Calculated properties

HSE06+D3 run on Se2S [P1, no. 1] finished: computed band gap = 2.41 eV
DFT (LDA) run on IrNiSi4 [R-3m], -0.8% uniaxial strain along [0001] finished: computed band gap = 0.00 eV
optB88-vdW run on NaHg2GaS4 [Ama2, no. 40] finished: computed band gap = 0.50 eV
GW (G₀W₀@r2SCAN) run on BaSrLi2Sb2 [P-3m1] finished: computed band gap = 1.56 eV
DFT-HSE06 run on K2AgCoCl6 [P-3m1] finished: computed band gap = 2.41 eV
DFT-r2SCAN run on LaSm3N4 [Pm-3m], -1.2% uniaxial strain along [110] finished: computed band gap = 0.00 eV
PBE0@PBE run on Cd4SSe2Te [Pmm2, no. 25], external pressure of 2 GPa finished: computed band gap = 1.89 eV
DFT (LDA) run on Pu2O2Se [P-3m1] (remark: doubtful) finished: computed band gap = 0.00 eV
vdW-DF-cx run on V3RhPt4 [Amm2] finished: computed band gap = 0.00 eV
HSE12 run on KAgO2 [Pmmm, no. 47], (001) plane strained biaxially by -2% finished: computed band gap = 2.89 eV
HSE06+D3 run on InSH [Pm, no. 6] finished: computed band gap = 2.62 eV
r2SCAN+rVV10 run on PdTeO3 [P21/m], -1% biaxial strain in the (001) plane finished: computed band gap = 0.59 eV